DFT results

We ran LAK on the BeHfSi (112̄0) surface (P6₃/mmc) (9.2 Å thick) and found that its electron work function is 4.6 eV.

When the AuIrTi₄ (1 1 0) surface (P4/mmm) (4.3 Å thick) is calculated with GGA-PBEsol, the electron work function is 4.2 eV.

We ran r2SCAN+rVV10 on the AuHfIn (112̄0) surface (P6̄m2) (4.7 Å thick) and found that its electron work function is 4.6 eV.

When the As₂La₂Rh (112̄0) surface (P6₃/mmc) (6.4 Å thick) is calculated with rev-vdW-DF2, the electron work function is 3.6 eV.

We ran HSE06 hybrid DFT on the Heusler AlPd₂Sc (1 1 0) surface (8.9 Å thick) and found that its electron work function is 4.0 eV.

When a (110) surface slab of Cu₂HfIn (thickness ~9 Å, Au replacing the outermost Cu atoms) is calculated with HSE06 hybrid DFT, the electron work function is 4.8 eV.

When Cl substituting for S in a sheet of YSI (1 in 12) is calculated with r2SCAN meta-GGA (remark: doubtful), the electron work function is 3.8 eV.

We ran HSE06 hybrid DFT on the (100) surface of VPt2Pd6 (Fmmm) (5.8 Å film) and found that its electron work function is 4.9 eV.

When the (110) surface of CsCl-type LaAg (Pm-3m) (8.0 Å film) is calculated with r2SCAN+SOC, the electron work function is 3.0 eV.

When the (100) surface of RhCoP (P4/nmm) (14.0 Å film) is calculated with r2SCAN+rVV10, the electron work function is 5.0 eV.

When the AgCoTi₄ (1 1 0) surface (P4/mmm) (8.3 Å thick) is calculated with HSE06 hybrid DFT (remark: doubtful), the electron work function is 3.6 eV.

When the C₄OTi₅ (0 0 1) surface (Immm) (22.8 Å thick) is calculated with MS-PBEl, the electron work function is 3.3 eV.

We ran AM05 on the AsCrRh (101̄0) surface (P6̄2m) (16.6 Å thick) (remark: not the ground state) and found that its electron work function is 4.1 eV.

We ran HSEsol on the (010) surface of Ni2Si (Pmmn) (7.5 Å film) and found that its electron work function is 5.1 eV. In the lab, Ni2Si (Pnma) shows a work function of 4.94 eV.

When the ScZn₆Zr₂ (101̄0) surface (P6/mmm) (19.2 Å thick) is calculated with GGA-PBEsol, the electron work function is 4.4 eV.

When the MoO₆Ta₂ (0 0 1) surface (P4₂/mnm) (4.3 Å thick) is calculated with r2SCAN+rVV10, the electron work function is 3.4 eV.